* a-InGaZnO4 functionalized with OH at 6.9 groups/nm², surface In atom (bonded to 5 O; 3.8 Å below the adsorbate-free surface's top heavy atom) beside the adsorbed product of the step O-H* + O-AlCl2* → (O)2AlCl* + HCl (earlier: AlCl3 monomer binds at O-H and loses Cl as HCl), adsorbed at an areal density of 0.86/nm²: r²SCAN+rVV10 (remark: one small patch, and a learned potential made the glass; the surface is metastable, as it has a lower form; the product may have lower forms) distance from In to its nearest bonded O neighbour 2.08 Å, length of the longest indium–oxygen bond 2.28 Å
* hydroxylated bixbyite In2O3(111), with 3.4 bridging OH per nm², surface In atom (bonded to 5 O; 1.5 Å below the adsorbate-free surface's top heavy atom) beside the adsorbed product of the step O-H* + GaEt3 → O-GaEt2* + C2H6, coverage 0.56 per nm²: r²SCAN+rVV10 (remark: the product may have lower forms) distance from In to its nearest bonded O neighbour 2.09 Å, length of the longest indium–oxygen bond 2.28 Å